Mn₃NbTa₂ in P4/mmm; DFT-r2SCAN; L* 82; CIE 1976 a* coordinate -1; b* 0.00; C*ab 1
O₁₅Pd₅Sr₆ in C2; DFT-r2SCAN; n-type DOS effective mass 5.4 mₑ; effective conduction band density of states (300 K) 3.2e+20 cm^-3; CB1–CB2 separation 0.03 eV; hole mass 48 mₑ; valence-band density-of-states effective mass 18 mₑ; effective density of states in the valence band at 300 K 1.9e+21 cm^-3